DFT results

## α-quartz SiO$_2$(0001) surface with 9.7 F atoms/nm², etch step (*O)2SiF2 + CF4(g) → (*O)SiF3 + *OCF3 (CF4 breaking the Si-O back bond), cell area 1.44 nm²
r²SCAN+rVV10 results
remark: so low a frequency is only rough
ν$_{imag}$(TS) (lower bound): 132 cm⁻¹